Computed values

Q: What does rev-vdW-DF2//r2SCAN+rVV10 give for the reaction O-H* + SiH2(NEt2)2 → O-SiH2(NEt2)* + HNEt2 (SiH2(NEt2)2 = bis(diethylamino)silane) on a-SiO2 with a surface OH coverage of 4.1 per nm² (1.45 nm² periodic slab model) (remark: r2SCAN+rVV10 missed its lab check on barriers; one patch of a glass that a learned potential made; the reference surface relaxed to a lower form; the slab has a lower form)?
A: The activation barrier from the adsorbed state is 0.25 eV and the ΔETS (vs. separated reactants) is -0.86 eV.

Task: estimate the B2GP-PLYP-D3(BJ)//ωB97X-D3(BJ) result for gaseous W(CF3)Cl5 (name: pentachloro(trifluoromethyl)tungsten) (remark: not checked against measurements).
Answer: vertical ionization potential 10.48 eV, adiabatic IP 9.20 eV, vertical EA 3.58 eV, AEA 4.09 eV and vertical electron detachment energy of the anion 4.25 eV

Q: What does PBEsol ΔSCF on HSE06 geometries give for a Zn atom (bonded to 5 O at 1.97 to 2.28 Å; 6.8 Å into the amorphous InGaZnO4 from the interface) in a stack of amorphous InGaZnO4 capped with amorphous Al2O3 (remark: atoms' shifts narrowly missed their lab check; one small model of the interface)?
A: The Zn 2p core-electron binding energy shift (ΔCEBE), with the a-InGaZnO4 interior average set to zero is -0.39 eV, the initial-state Zn 2p core-level shift with respect to the average line position inside the a-InGaZnO4 is -0.41 eV and the total minus initial-state Zn 2p core-level shift (both relative to the mean line inside the amorphous InGaZnO4) is 0.02 eV.

Q: What does DFT (r2SCAN) give for a Zn atom (neighbours O at 1.86, 1.96 and 1.98 Å; nearest metal Zn at 2.87 Å; 2.13 Å from the defect) at an O vacancy (charge +1; the missing O was bonded to 1 In, 1 Ga and 1 Zn; nearest metals In at 1.8 Å, Zn at 2.1 Å, Ga at 2.8 Å, In at 3.0 Å and Ga at 3.3 Å) in amorphous InGaZnO4 of low density (5.24 g/cm³) (remark: not checked against measurements; a learned potential made the glass; the isotropic part lacks core polarization; this form is never the stable one in HSE06)?
A: The A_iso(⁶⁷Zn) is 7.0 MHz, the zinc-67 principal hyperfine parameter A of smallest magnitude is 4.5 MHz, the principal value of A(⁶⁷Zn) with the second-largest magnitude is 6.2 MHz and the ⁶⁷Zn hyperfine coupling Azz (largest-magnitude principal value) is 10.2 MHz.

Task: estimate the HSE06 on r2SCAN geometries result for an H on metal at an O vacancy holding two H (charge +2) in amorphous InGaZnO_x (In/Ga/Zn molar ratio 2/1/2) (remark: such values missed their lab check, which had only other elements; a learned potential made the glass; some sites aren't minima in HSE06).
Answer: avg. absolute ²H QCC (C_Q, 4 sites) 0.052 MHz, unsigned quadrupolar coupling C_Q of the ²H nucleus, lowest value among 4 sites 0.031 MHz, max. absolute ²H QCC (C_Q, 4 sites) 0.073 MHz and 1σ scatter of absolute ²H C_Q values over 4 sites 0.020 MHz

Task: estimate the HSE06-D3(BJ)//r2SCAN+rVV10 result for the reaction SiH4(g) → SiH3* + H* (dissociative adsorption) at the two atoms of one dimer (bare Si and bare Si) on clean Si(001)-(2×1) with a subsurface Sb atom under the reaction site (2.36 nm² simulation cell) (remark: not checked against measurements; its electronic state is in doubt).
Answer: adsorption energy prior to reaction, negative for binding -0.43 eV and reaction energy from separated reactants to product -2.02 eV

Task: estimate the PBEsol + transition-state theory with r2SCAN vibrations result for IrSi (Pnma) (0.2 at% Ir above stoichiometry) (remark: the same calculation in r2SCAN missed its lab check on diffusion in compounds; the perfect crystal would probably distort at 0 K; a lower path may exist; the crystal distorts easily, so it may depend on the cell; may not be converged with the cell's size).
Answer: Ea of the net-transport (non-tracer) diffusivity of Si along a at 300 °C 2.25 eV, log10 of the mass-transport (non-tracer) diffusion coefficient of Si along the a axis in cm²/s at 100 °C -35.9, log10 of the mass-transport (non-tracer) diffusion coefficient of Si along the a axis in cm²/s at 300 °C -25.2 and log10 of the mass-transport (non-tracer) diffusion coefficient of Si along the a axis in cm²/s at 400 °C -22.3

Task: estimate the rev-vdW-DF2 result for cyclo[C(CH2CH2)CH(O)CHCHCHCH]* + O* → cyclo[C(CH2CH)CH(O)CHCHCHCH]* + OH* on Ru(10-11) (remark: not checked against measurements).
Answer: ΔE of reaction with adsorbates at infinite separation 0.23 eV

Task: estimate the optB88-vdW//rev-vdW-DF2 result for TiSi(201) (Pnma) (outer planes as cut: Si/TiSi/Ti/Ti at depths of 0.0/0.6/1.2/1.3 Å, axes: 6.5 × 3.6 × 5.0 Å) (remark: not checked against measurements).
Answer: WF 4.55 eV

Task: estimate the r2SCAN+rVV10 result for a vacuum-separated ZrO2 (001) slab containing 6 cation planes and constructed from the non-centrosymmetric orthorhombic structure (space group Pca2_1) (polar axis [001], 1 H2O added to each side of the 27 Å² surface cell, positive and negative refer to the as-cut polarization) (remark: this method missed its lab check; the film left that phase as it relaxed, and what it became depends on the search; rough, as the bare film leaves this phase).
Answer: binding energy per adsorbed H2O relative to the pristine film (negative for favorable binding) -2.047 eV

Q: What does optB88-vdW//r2SCAN+rVV10 give for the reaction BuSH → SBu* + H* (by S-H scission, opening one of the surface's Si-N bonds; BuSH = butanethiol) on amorphous Si2N2O functionalized with NH2 at 1.7/nm², OH at 3.4/nm² and NH at 3.4/nm² (1.18 nm² periodic slab model) (remark: not checked against measurements; its edge-sharing tetrahedra may be unusually reactive; one patch of a glass that a learned potential made; the slab has a lower form)?
A: The energy change of reaction from isolated reactants to adsorbed products is -0.98 eV.

Task: estimate the DFT (r2SCAN) result for Ni replacing Si at the (112)[1-10] STGB in C11b MoSi2 (most compressed Si substitutional site, solute coverage 1/0.82 nm⁻²) (remark: not checked against measurements).
Answer: solute segregation energy, referenced to a substitutional site in bulk MoSi2 (negative values favour segregation) -0.41 eV

Q: What does r2SCAN+rVV10 give for GaN(0001), with OH on three in four of the top Ga atoms and H2O on the rest, after adsorbing 1.0 HF per nm² (1.05 nm² cell) (remark: the polar slab has an unscreened field; the starting surface has a lower form)?
A: The shift of the vacuum level from the unmodified surface, relative to the potential deep in the slab is 0.11 eV.

Q: What does PBE0-D3(BJ)/SMD//B3LYP-D4 with no outer waters give for the aqueous conversion of [Ti(C2H7O7P2)(OH)(H2O)3]²⁺ (octahedral, singlet, ligand bound by 2 phosphoryl O, protonated at alcohol O and phosphoryl O ×3) to [Ti(C2H6O7P2)(H2O)5]²⁺ (pentagonal bipyramidal, singlet, ligand bound by 2 phosphoryl O, protonated at alcohol O and phosphoryl O ×2) (balanced by liquid water; ligand, in any protonation state: 1-hydroxyethane-1,1-diphosphonate) (remark: not checked against measurements)?
A: The ΔG°(25 °C) is 47.4 kJ/mol.

Task: estimate the DFT (r2SCAN) result for the 90° Shockley partial on (0001) in SiC (P6_3mc) (4H polytype, Burgers vector 1/3⟨1-100⟩, line along ⟨11-20⟩, glide plane (0001), core structure: glide set, with the double-period reconstruction, dipole array with cores 19 Å apart) (remark: not checked against measurements).
Answer: d_min(Si-C) at the Si core 1.83 Å, d_max(Si–C) at the Si core 2.04 Å and Si–Si bond distance in the Si core 2.33 Å

Task: estimate the DD-PBE0 on HSE06 geometries result for the Fe_i defect in m-HfO2 (charge +3, spin 3/2, about Ci symmetry, nucleus: Hf with 7 O at 2.02 to 2.24 Å and 1 Fe at 2.59 Å, 2.59 Å from the atom with the most spin, mean of 2 alike) (remark: hardly checked against measurements for such a metal; the isotropic part lacks core polarization).
Answer: isotropic component of the ¹⁷⁷Hf hyperfine tensor -2.18 MHz and dipolar ¹⁷⁷Hf hyperfine coupling constant T (A∥ = a_iso + 2T) -0.19 MHz

Q: What does PBEsol ΔSCF on r2SCAN+rVV10 geometries give for a Cl atom (bonded to Mo, and to Al of the surface; one of 4 alike) of intact adsorbed MoCl5 on pristine NiAl (110) facet (at a coverage of 1.08/nm²) (remark: not checked against measurements; may be in another magnetic state)?
A: The Cl 2p3/2 binding energy shift relative to Cl bonded to H in gas-phase HCl (work function of the adsorbate-free surface added) is -4.34 eV.

Q: What does PBE0-D3(BJ)//ωB97X-D3(BJ) give for the gas-phase dissociative electron attachment e⁻ + EtSH → C2H5⁻ + SH (parent molecule: ethanethiol) (remark: not checked against measurements)?
A: The 0 K thermochemical threshold energy is 3.45 eV.

Task: estimate the r2SCAN+rVV10 result for wurtzite AlN co-doped with Ca (8.33% of cation sites) and Zr (8.33% of cation sites) (film orientation (0001), -3% biaxial strain, single quasi-random Al40Ca4Zr4N48 supercell, mono-domain) (remark: not checked against measurements).
Answer: elastic stiffness constant C11 363 GPa, elastic stiffness constant C12 169 GPa, elastic stiffness constant C13 124 GPa, elastic stiffness constant C33 361 GPa and elastic stiffness constant C44 81 GPa

Q: What does HSE06+rVV10 on r2SCAN+rVV10 geometries give for a single Cr atom on unsupported pristine monolayer hexagonal BN at 6% equibiaxial tensile strain (as adsorbed, periodic sheet model with 72 atoms)?
A: The highest occupied molecular orbital (HOMO) energy with respect to the vacuum on the atom's side of the sheet is -3.96 eV and the LUMO energy relative to the vacuum level on the atom's side is -1.73 eV.

Q: What does r2SCAN+rVV10 give for the reaction C2H2N3* + H2 → triazole + H* at a full inhibitor layer of 1,2,4-triazole (bound by triazole + OH* → C2H2N3* + H2O; 2.7 per nm²) on amorphous Al2O3 with 7.2 OH per nm² (1.11 nm² cell) (remark: one patch of a glass that a learned potential made; the slab has a lower form)?
A: The final-state (FS) bond length of the new H–Al bond is 1.65 Å.

Q: What does optB88-vdW//rev-vdW-DF2 give for SiHOC(CH3)(CHC(CH3)(O))* → SiOC(CH3)(CHC(CH3)(O))* + H* on Ir(111) (remark: the same calculation in rev-vdW-DF2 missed its lab check)?
A: The transition-state energy relative to the adsorbed reactant is 0.42 eV.

Q: What does B3LYP-D4/C-PCM with no outer waters give for VO(H2O)5²⁺ (aq) (oct., spin mult. 2)?
A: The length of the O–H bond to the most positive H atom is 0.973 Å, the ZPE is 335.9 kJ/mol and the coordination number of V is 6.

Task: estimate the PBEsol on HSE06 geometries result for the (C_N + V_Al) complex in AlN (charge -1, spin 1/2, about Cs symmetry, nucleus: Al with 4 N at 1.80 to 1.91 Å, 3.79 Å from the atom with the most spin, mean of 2 alike) (remark: this charge is never the stable one; the isotropic part lacks core polarization).
Answer: ²⁷Al Fermi contact coupling A_iso -3.93 MHz and axial hyperfine coupling constant b of ²⁷Al with A∥ = a + 2b 0.24 MHz